Crystal	Symmetry	System	Functional	E_f [eV atom⁻¹]	experimental value
CsHoCdTe3	Cmcm	-	r²SCAN	-1.30	-
Tl2AuTaTe4	I-42m	-	r2SCAN+rVV10	-0.27	-
Mg2Ti2C	P-3m1	no spin	r²SCAN	-0.45	-
TiO2	P-3m1	-	r²SCAN	-3.15	TiO2 (phase not stated): formation enthalpy = -218 kcal/mol (298 K)
CsKBe2O3	C2/m	-	r²SCAN	-2.26	-
NaHSe	Ama2	-	r²SCAN	-0.70	NaHSe (II, R-3m): formation enthalpy = -27.8 kcal/mol
Li5O2(O2)	C2/m	-	r2SCAN+rVV10	-1.59	-
Tl3SbS3	R3m	-	HSEsol	-0.35	-
PbPtF6	R-3	-	r2SCAN+rVV10	-2.03	-
CsHgOF	C2/m	-	HSE	-1.45	-
BaAl2S4	P4/nbm	-	r²SCAN	-1.73	-
Li3Lu4Pt4Si4	P-43m	-	r²SCAN	-0.93	-
Mo6ReMn	I4/mmm	-	r²SCAN	0.04	-
Fe2InSe2	C2/m	-	r²SCAN	-0.25	-
Th3NpO8	R-3m	-	r²SCAN	-4.06	-
Na3V3O6(BO3)2	Cc	-	r²SCAN	-2.45	-
LaMo4CN4	P4/mmm	spin polarization neglected	r²SCAN	-0.57	-
Li3TaS4	I-42m	-	r2SCANh	-1.29	-
Tl3ScF6	C2/m	no spin	r²SCAN	-2.87	-
Ho2MgO4	Fd-3m	-	r²SCAN	-3.48	-
K3InAs2	Ibam	-	r2SCAN+rVV10	-0.60	-
Cs7Fe2Cl11	C2/m	-	r2SCAN+U+rVV10	-1.98	-
CaNi4Si2	I4/mcm	-	r²SCAN	-0.51	-
Mg2ZrCl2F6	C2/m	-	r²SCAN	-3.43	-